Calculated properties

When monoclinic BrHK2S (P21/m, No. 11) is calculated with PBEsol, the CBM effective mass is 0.38 m₀.
When orthorhombic ClScSe (Pmmn, No. 59) is calculated with LDA, the CBM effective mass is 1.13 m₀.
We ran PBEsol on tetragonal As2Ca2CsRb (P4mm, No. 99) and found that its CBM effective mass is 0.22 m₀.
We ran HSE06 on triclinic Ag2Cd2In2Se5Te (P1, No. 1) and found that its CBM effective mass is 0.09 m₀.
When tetragonal H2SeSr2 (I4/mmm, No. 139) is calculated with r2SCAN-L, the CBM effective mass is 0.46 m₀.
When Cs2LiAg3F6 (C2) is calculated with r2SCAN+D4, the CBM effective mass is 0.53 m₀.
When orthorhombic As2Ga5P2Sb (Imm2, No. 44) is calculated with r2SCAN, the CBM effective mass is 0.07 m₀.
When Cd5S2Te3 (I-4m2) is calculated with PBEsol, the CBM effective mass is 0.06 m₀.
We ran mBJ on rhombohedral GeMgO3 (R32, No. 155) and found that its CBM effective mass is 0.40 m₀.
When triclinic Br3ClS4Ti2 (P1, No. 1) is calculated with LDA (remark: doubtful), the CBM effective mass is 2.16 m₀.
When SrLiAuGeS2Se2 (P1) is calculated with PBEsol, the CBM effective mass is 0.42 m₀.
We ran PBEsol on tetragonal AuF4Sc (P4/mmm, No. 123) and found that its CBM effective mass is 0.58 m₀.
We ran mTASK on monoclinic O9Si4Sr (C2, No. 5) and found that its CBM effective mass is 0.52 m₀.
We ran PBEsol on tetragonal AsKLi2S4 (I-42m, No. 121) and found that its CBM effective mass is 0.56 m₀.
We ran AM05 on rhombohedral Al4As4InP (R3m, No. 160) and found that its CBM effective mass is 0.34 m₀.
We ran HISS+SOC on hexagonal As2PSr3 (P-62m, No. 189) and found that its CBM effective mass is 0.21 m₀.